We ran r2SCAN on Cl on the S site (Cl$_{\mathrm{S}}$) (site 3 of 4) in Cs1 In5 S8 (C2/m) (12.5% Cl) and found that its lattice parameter a is 19.27 Å, its b-axis lattice constant is 3.899 Å, its c lattice constant is 9.738 Å, its mean distance between the dopant and its 3 nearest neighbours is 2.865 Å and its change in average atomic volume is 3.626 %.
We ran vdW-DF-C09 on the (100) facet of Ru5 V3 (Pbam) (7.8 Å film) (remark: doubtful: it includes the strain energy of another functional's geometry) and found that its surface energy per unit area is 3.66 J/m^2.